Computed values

[DFT (r2SCAN)] amorphous gallium zinc oxide with an atomic Ga:Zn ratio of 5:1, O atom (bonded to 3 Ga; 3.66 Å from the defect) at an O vacancy holding two H (charge 0; as two H on metals; the missing O was bonded to 3 Ga; nearest metals Ga at 1.7 Å, Ga at 1.9 Å, Ga at 2.1 Å, Zn at 2.9 Å and Ga at 3.0 Å) (remark: not checked against measurements; a learned potential made the glass; with the core hole its sign may differ): initial-state ΔBE(O 1s) vs. the O mean in the defect-free film = 0.05 eV, initial-state contribution to the O 1s binding energy shift, referenced to the same atom with no defect present = -0.23 eV
[DFT (r2SCAN)] amorphous Ga-Zn oxide (Ga:Zn = 1:5), O atom (bonded to 1 Ga and 2 Zn; 3.02 Å from the defect) at an O vacancy holding one H (charge -1; as H on metal; the missing O was bonded to 4 Zn; nearest metals Zn at 1.6 Å, Zn at 1.7 Å, Zn at 1.7 Å, Zn at 2.2 Å and Zn at 3.5 Å) (remark: not checked against measurements; a learned potential made the glass; metals trap two of the electrons, and in HSE06 such forms are almost never as stable as charge +1; without the cell's charged background, about 0.2 eV higher per unit of positive charge; with the core hole its sign may differ): initial-state ΔBE(O 1s) vs. the O mean in the defect-free film = -0.11 eV, initial-state contribution to the O 1s binding energy shift, referenced to the same atom with no defect present = 0.01 eV